Within r2SCAN+rVV10, tetragonal La2PtAuGa4Al8 (I4/mmm) is found to have a volume of 19 Å³/atom.
Within MACE-MPA-0 (machine-learned potential), monoclinic Cu2CdSnSeTe3 (Cm) (-3% uniaxial strain along [100]) is found to have a volume of 29 Å³/atom.
Within DFT-r2SCAN, tetragonal Co3Ni5 (P4/mmm) is found to have a density of states N(E) averaged over approximately E_F ± 0.2 eV of 0.789 states/eV per atom, a spin polarization around the Fermi energy of -63.05 %, a maximum spin magnetic moment on a single atom of 1.972 Bohr magnetons and an orbital magnetic moment of the most magnetic element of 0.063 Bohr magnetons.
monoclinic arsenic pentasulfide (As2S5) (C2/m) was studied in rev-vdW-DF2, where its m_h* (harmonic average over directions) equals 0.728 m_e.
cubic FeIr3 (Pm-3m) (+2.25% uniaxial strain along [110]) was studied in DFT-r2SCAN, where its density of states N(E) averaged over approximately E_F ± 0.4 eV equals 0.915 states/eV per atom and its maximum spin magnetic moment on a single atom equals 3.128 Bohr magnetons.
Within GFN1-xTB (tight binding), Mo2NbSnS8 (Amm2) (-2.4% uniaxial strain along [001], other dimensions held) is found to have a density of states N(E) averaged over approximately E_F ± 0.4 eV of 0.552 states/eV per atom.
Within rVV10, monoclinic C2H6O6 (P21/c) (at 6 GPa) (remark: doubtful) is found to have an electron effective mass m* of 4.30 m_e.
Within rev-vdW-DF2, rhombohedral GeAs2Te4 (R-3m) (-1% uniaxial strain along [11-20]) (remark: doubtful: the gap is so narrow that the bands may be crossed or inverted) is found to have a calculated E_g of 0.1 eV.
tetragonal W3Cr2 (P4/mmm) was studied in DFT-HSE06, where its calculated E_g equals 0.0 eV.
orthorhombic C2H4S2 (Pna21) was studied in HSE06+D3, where its lattice parameter a equals 12.64 Å, its b-axis length equals 4.151 Å, its lattice parameter c equals 8.875 Å, its mass density equals 1.315 g/cc, its average nearest-neighbor distance equals 1.274 Å and its shortest C nearest-neighbour distance equals 1.089 Å.
Within DFT-HSE06, D022 niobium trialuminide is found to have a volume of 16 Å³/atom.
tetragonal CdAu5P (P4/mmm) was studied in PBEsol+D3(BJ), where its volume equals 17 Å³/atom.
monoclinic AlNi2Cu5 (C2/m) was studied in DFT-PBEsol, where its lattice parameter a equals 8.076 Å, its b-axis length equals 3.535 Å, its lattice parameter c equals 7.059 Å, its mass density equals 8.470 g/cc, its average nearest-neighbor distance equals 2.484 Å and its β (conventional cell) equals 116.0 °.
Within PBEsol+D3, trigonal ordered Cd0.5Zn0.5Se (P3m1) is found to have a minimum optical phonon frequency ω_min at the Γ point (imaginary modes negative) of 29.79 cm⁻¹.
Within DFT (LDA), orthorhombic POCl3 (Pmn21) is found to have an electron effective mass m* of 1.21 m_e.
Within PBEsol+DMFT, tetragonal Hf2Ru (I4/mmm) (on the lattice of Nb2Ru) is found to have a maximum PM-phase persistent d-shell moment of 0.074 Bohr magnetons, a largest unscreened (instantaneous) d-shell local moment of 1.456 Bohr magnetons and a ratio of the quasiparticle effective mass to the band mass of 1.039.